First-principles data

At the WC level, HgBiOSe [C2] shows a calculated electronic band gap of 0.46 eV.

According to DFT (LDA), BaMgTe2 [R-3m] has a Debye temperature (elastic) of 206.1 K.

At the PET-OMAD-S (machine-learned potential) level, InGaPAs [Pmm2] shows a bulk modulus K of 64 GPa.

At the DFT (LDA) level, HfPt2Ni [P4/mmm] shows a calculated electronic band gap of 0.00 eV.

According to DFT-HSE06, Zr2MoCN [C2] has an E_f of -0.89 eV atom⁻¹.

At the DFT-HSE06 level, LiH2PO3S [Cm] shows a calculated smallest direct gap of 5.878 eV.

According to PET-MAD-S 1.6 (machine-learned potential), PbHg2MgTe3S [P1] has an E_f of -0.47 eV atom⁻¹.

At the HSE12 level, Ca2LaO2 [R-3m] shows a calculated electronic band gap of 0.00 eV.

According to DFT (LDA), PdPt3Sn4 [Pm] has a mean density of states in a window of roughly ±0.4 eV centred on E_F of 0.287 states/eV per atom.

According to DFT-PBEsol, NbRhSi [F-43m] has a second-order elastic constant C44 of 99.87 GPa, a Poisson's ratio (Voigt–Reuss–Hill average) of 0.321, a polycrystalline P-wave velocity of 6.450 km/s, a shear sound speed (polycrystalline) of 3.309 km/s and a Debye temperature (elastic) of 432.1 K.

At the MS0 level, K2OsO2Cl4 [I4/mmm] shows an E_f of -1.33 eV atom⁻¹.

According to DFT (LDA), NbPd [Pmma] has a volume of 15.6 Å³ per atom.

According to N12-SX, Cs2CdZnP2 [P-6m2] has a calculated electronic band gap of 0.94 eV.

At the DFT-HSE06 level, FrScSe2 [R-3m] (lattice parameters set to FrLuSe2 values) shows a calculated smallest direct gap of 2.611 eV.

At the DFT-PBEsol level, K2Mg2SbBi [P4mm] (remark: doubtful) shows a total (electronic + ionic) dielectric constant of 13.8.

According to DFT-r2SCAN, Mg3Ga2O6 [R3m] (remark: doubtful) has a directionally averaged hole effective mass (harmonic mean) of 2.624 mₑ.